Computed values

| Formula | Space group | System | Method | Remark | Result |
|---|---|---|---|---|---|
| molybdenite (MoS₂) | P6₃/mmc, #194 | vacancy–hydrogen defect pair (V_Mo–Hᵢ), 2H polytype, at the measured lattice, charge -3, atom: S with 2 Mo at 2.35 to 2.36 Å, 2.5 Å from the defect | HSE06 ΔSCF on r2SCAN geometries | such values missed their lab check, which had only other elements; an unsure alignment | S 2p core-electron binding energy shift (ΔCEBE) relative to the pristine lattice -2.54 eV |
| amorphous SiO₂ with a free OH density of 1.4 nm⁻² | - | etch step (*O)2Si(OH)2 + H2O(g) → (*O)Si(OH)3 + *OH (H2O breaking the Si-O back bond, with a neighbouring group of the surface as the proton's relay; once the site has reacted with 1 H2O), at the Si that starts bonded to O at 1.61, O at 1.63, O at 1.63 and O at 1.64 Å, whose 1.63 Å bond breaks, 1.45 nm² cell | rev-vdW-DF2//r2SCAN+rVV10 | not checked against measurements; one patch of a glass that a learned potential made; one site of one small amorphous model; other bonds change too; the surface is metastable, as it has a lower form | product energy minus the sum of the isolated reactant energies 0.51 eV |
| a bilayer of GaSe-type Ga2SSe (S-Ga-Ga-Se from the bottom) on SnS2 in AbC CbbC stacking | - | sites lettered from the bottom, anions in capitals, strained to a common lattice | optB86b-vdW | not checked against measurements; sensitive to the choice of valence shells | energy relative to AbC AccA stacking 73.55 meV per unit cell; perpendicular distance between facing atomic planes of neighbouring layers 3.697 Å |
| 4H-SiC | - | pair made of vanadium incorporated on the silicon sublattice and a silicon-site vacancy, in its lowest form at each charge | HSE06 hybrid DFT | the spin is unsure; not checked against measurements | (-2/-3) charge transition level above the VBM at -1.5% hydrostatic volume change 2.722 eV; (-2/-3) charge transition level above the VBM at +1.5% hydrostatic volume change 2.611 eV; (-2/-3) charge transition level above the VBM at -2% biaxial strain in the (001) plane 2.724 eV; (-2/-3) charge transition level above the VBM at +2% biaxial strain in the (001) plane 2.447 eV; (-2/-3) charge transition level above the VBM at -1% strain under uniaxial stress along [100], most favorable defect orientation 2.633 eV; (-2/-3) charge transition level above the VBM at +1% strain under uniaxial stress along [100], most favorable defect orientation 2.598 eV |
| a 2-atom Au cluster on bare rutile TiO2(110) | - | lowest form found, unreacted with the surface | DFT (PBEsol) | the same calculation in r2SCAN+rVV10 missed its lab check; depends on the slab's thickness | energy gain per atom on clustering of isolated adatoms (positive if clustering is favorable) 1.39 eV; adatom detachment energy (one atom, final state an isolated adatom) 2.77 eV; ΔE per atom relative to bulk metal 1.52 eV; cluster binding energy per atom with respect to atoms in vacuum (> 0 if bound) 2.21 eV |
| m-HfO₂ | - | aluminum–aluminum defect pair (Al_Hf–Al_Hf), net spin 1 μB at charge -1 and 0 μB at charge -2, in a metastable form at charge -2 | HSE06 hybrid DFT | one charge is never the lowest (negative U); such values missed their lab check | structural relaxation energy of the q = -2 state from the atomic positions of the q = -1 state 1.94 eV |
| reaction Ir(CH₂CCH₂)* → Ir* + CH₂CCH₂* on Si-terminated IrSi(011) (axes b < a < c) precovered with 16.5 Si per nm² | - | 1.57 nm² cell | r2SCAN+rVV10//rev-vdW-DF2 | the same calculation in rev-vdW-DF2 missed its lab check on clean surfaces' barriers; the surface itself rearranges; the barrier may be too low, as DFT didn't follow the whole path | E_a from the adsorbed reactant 0.97 eV; E_TS − E(separately adsorbed products) 2.28 eV; coverage-induced shift of the transition-state energy from its clean-surface value, both relative to the gas phase -1.20 eV |
| Zr hopping along the Ir/TiN coincidence interface (Ir(111) ∥ TiN(111), Ti-terminated) | - | matched at 16:13 surface cells, rotated by 13.9°, TiN strained by 0.8% and 0.8% | r2SCAN meta-GGA | this method missed its lab check; an idealized interface; metastable, as the host can rebuild around the defect | solute segregation energy from the preferred site in bulk iridium (negative for binding) 0.02 eV |
| tetragonal Ta | P4₂/mnm, #136 | iridium at a substitutional site (Ir_Ta), the lowest of the inequivalent sites | r2SCAN meta-GGA | not checked against measurements | solution energy of Ir relative to bulk Ir -2.07 eV |
| pristine (11̄02) face of the α polymorph of Al₂O₃ | - | ordered monolayer of the sulfonic acid C6H6O3S (R-SO3H → RSO3* + H*, R = phenyl, H* on a surface anion), 4.11 molecules per nm², 2 per cell | rev-vdW-DF2 | not checked against measurements | SAM formation energy per molecule vs the unfunctionalized surface and gas-phase precursor (negative if exothermic) -3.62 eV; area-normalized reaction energy with respect to the uncoated substrate and the vapor (negative values favorable) -14.9 eV/nm² |
| regular Si–O bond near the SiO₂/GaN interface on the polar faces | - | 1.3 Å into the amorphous SiO2 from interface 1, the Ga face, (0001), of GaN against SiO2, total charge 0, reaction: among the atoms of Si-O + HCl, a step that breaks O-H and forms O-H | r2SCAN + harmonic transition-state theory | one path at one site in one model; a more direct path may be much lower; only H's modes are counted; no tunnelling; not checked against measurements | H/D KIE for the forward step at 125 °C 2.9; H/D KIE for the forward step at 400 °C 2.0; kinetic isotope effect on the reverse rate constant, k_H/k_D, at 125 °C 3.0; kinetic isotope effect on the reverse rate constant, k_H/k_D, at 400 °C 2.1 |
| a shorted capacitor of wurtzite Al0.67Sc0.33N (0001) on Pt(111) and under Hf-ended HfN(111) | - | 8 cation planes thick, ordered alloy with zigzag chains of the rarer cation, fcc Pt and rock-salt HfN strained to fit the film, abrupt single-domain model, at the top electrode | TASK on r2SCAN+rVV10 geometries | the same calculation in r2SCAN+rVV10 missed its lab check; includes any change in the interface's bonding | change in electron Schottky barrier height on polarization reversal (P away from minus toward the electrode) 0.55 eV |